DFT results

Si(001)/SiO2 interface, Si dangling bond (backed by three Si, a centre of the Pb family) near the interface, 0.9 Å into the Si from interface 1, total charge 0, reaction: Si-Cl + H2O → Si-OH + HCl; RPBE (remark: one path at one site in one model; not checked against measurements); initial-state energy relative to the isolated neutral passivated site and gas-phase H2O 0.50 eV; ΔETS relative to a lone neutral passivated DB and H2O gas 2.11 eV